Computed values

According to r²SCAN+rVV10, Br6 Li1 Pu1 Rb2 in P21/c, No. 14 has an energy above hull of 25 meV/atom, a cohesive energy of 3.53 eV/atom, a density of 4.58 g/cm³ and a formation energy with spin-orbit coupling of -1.931 eV/atom.
According to r²SCAN+rVV10, Cl4 Na2 Ra1 in Cmcm, No. 63 has a formation energy of -2.45 eV per atom.
At the r²SCAN level, monoclinic silicon pyrophosphate shows a mean electron effective mass of 0.54 electron masses.
According to r²SCAN, Cu1 Ge1 S7 Y3 in P63, No. 173 has an electron density of states mass of 1.3 m_e, an effective density of conduction states at 300 K of 3.7e+19 per cm³, a distance to the next conduction band of 0.37 eV, a hole mass of 1.3 m_e, a hole density of states mass of 2.1 m_e and an effective density of valence states at 300 K of 7.7e+19 per cm³.
According to r²SCAN, Zn3TeS2 in Cc has an electron density of states mass of 0.17 m_e, an effective density of conduction states at 300 K of 1.7e+18 per cm³, a distance to the next conduction band of 0.80 eV, a hole mass of 0.65 m_e, a hole density of states mass of 1.0 m_e and an effective density of valence states at 300 K of 2.6e+19 per cm³.
According to r²SCAN+rVV10, Ba1 I4 Tl2 in Cmmm, No. 65 has an electron density of states mass of 0.38 m_e, an effective density of conduction states at 300 K of 5.9e+18 per cm³, a distance to the next conduction band of 0.62 eV, a hole mass of 0.41 m_e, a hole density of states mass of 0.40 m_e and an effective density of valence states at 300 K of 6.2e+18 per cm³.
At the r²SCAN+rVV10 level, Br4 Mg1 Rb2 in I4/mmm, No. 139 shows a bulk over shear modulus of 2.37, a longitudinal sound speed of 3.02 km/s, a transverse sound speed of 1.57 km/s, a mean sound speed of 1.75 km/s, a Debye temperature of 162 K and a minimum lattice thermal conductivity of 0.33 W/(m K).
At the HSE level, CeYO2Br2 in P4mm shows a calculated band gap of 3.51 eV.
According to r²SCAN+rVV10, C6H8O6U in P-1, No. 2 has an electrons per atom (filled shells, C 2p) of 2.7, a band centre from the valence band top (filled shells, C 2p) of -3.73 eV, an electrons per atom (filled shells, O 2p) of 4.5 and a band centre from the valence band top (filled shells, O 2p) of -2.42 eV.
According to r²SCAN, Nb4 Zn1 in Fmmm, No. 69 has a plasma frequency of 6.16 eV, a rms Fermi velocity of 5.58 ×10⁵ m/s, a resistivity times mean free path of 7.86 ×10⁻¹⁶ Ω m², a lowest plasma frequency of 4.78 eV, a highest plasma frequency of 7.21 eV and a resistivity times mean free path along best axis of 5.67 ×10⁻¹⁶ Ω m².
According to r²SCAN, Mg1 Zn3 in P63/mmc, No. 194 has a unscreened plasma energy of free electrons of 7.17 eV, a least unscreened plasma energy over polarisations of 7.10 eV, a lowest plasmon of 12.41 eV, a plasmonic quality −ε1/ε2 at 633 nm of 1.4, a sunlight absorbed by an opaque piece of 18 % and a daylight through a 10 nm film of 11 %.
At the r²SCAN level, Au3 Ge1 Pd12 in P4/mmm, No. 123 shows an electrons per atom (filled shells, Pd 4d) of 9.3, a band centre from the Fermi level (filled shells, Pd 4d) of -2.42 eV, an electrons per atom (filled shells, Au 5d) of 9.7, a band centre from the Fermi level (filled shells, Au 5d) of -4.01 eV, an electrons per atom (filled shells, Ge 4s) of 1.5 and a band centre from the Fermi level (filled shells, Ge 4s) of -9.07 eV.
At the r²SCAN level, O7 Sb1 Sc3 in Cmcm, No. 63 shows a hole mass (along a) of 0.80 m_e, a hole mass (along c) of 2.2 m_e and a hole mass (along b) of 3.2 m_e.
According to r²SCAN, Fe3 Pd5 in Cmmm, No. 65 has a magnetisation of 1.20 T and a spin polarisation at Fermi level of -56 %.
At the r²SCAN level, Ir1 Zn15 in P-6m2, No. 187 shows a unscreened plasma energy of free electrons of 5.86 eV, a lowest plasmon of 14.11 eV, a plasmonic quality −ε1/ε2 at 633 nm of 0.26, a sunlight absorbed by an opaque piece of 29 %, a daylight through a 10 nm film of 14 % and a width of hyperbolic range of 0.00 eV.
According to HSE, Ge1 N1 O1 Pu1 in Pmmn, No. 59 has a calculated band gap of 0.29 eV.